First-principles data

We ran r²SCAN on YPt6Ga4 [P-6m2] and found that its formation energy from the elements is -0.86 eV per atom.
We ran r²SCAN on rhombohedral Ta₃Zn₂Bi₃O₁₄ [R-3m] and found that its mean Bader atomic volume of bismuth is 17.2 Å³, its mean Bader atomic volume of zinc is 10.2 Å³, its mean Bader atomic volume of tantalum is 8.9 Å³ and its mean Bader atomic volume of oxygen is 13.1 Å³.
We ran r²SCAN on Zr3IrPt2Al3 [P-62m] and found that its density of electronic states at εF is 0.59 per eV per atom.
When MgVRhIr [P4mm] is calculated with r²SCAN, the unscreened intraband plasma energy is 5.33 eV, the lowest of the three principal unscreened plasma energies is 4.55 eV, the energy of the lowest-lying plasmon is 10.42 eV, the solar absorptance at zero transmittance is 40 %, the light transmittance τv of a 10 nm layer is 16 % and the width of the hyperbolic frequency range is 0.00 eV.
We ran r²SCAN on triclinic Ga₁₂Fe₇ [P-1] and found that its electron occupation of the 3d subshell per iron atom is 6.8, its centroid of the occupied Fe 3d PDOS (EF = 0) is -2.69 eV, its electron occupation of the 4s subshell per gallium atom is 1.1, its centroid of the occupied Ga 4s PDOS (EF = 0) is -6.74 eV, its electron occupation of the 4p subshell per gallium atom is 2.2 and its centroid of the occupied Ga 4p PDOS (EF = 0) is -4.40 eV.
When trigonal Ga₂InLiF₈ [P-3] is calculated with HSE06, the computed direct band gap is 5.33 eV and the computed electronic band gap Eg with SOC included is 4.76 eV.
We ran r2SCAN+rVV10 on orthorhombic C₁₈H₁₂B₂O₄ [P2₁2₁2] and found that its Bader partial charge averaged over C sites is 0.01 e, its Bader partial charge averaged over H sites is 0.06 e, its Bader partial charge averaged over B sites is 2.25 e and its Bader partial charge averaged over O sites is -1.37 e.
When tetragonal AuFr₂O₂ [I4/mmm] is calculated with r2SCAN+rVV10, the Bader partial charge averaged over Fr sites is 0.85 e, the Bader partial charge averaged over Au sites is 0.37 e and the Bader partial charge averaged over O sites is -1.03 e.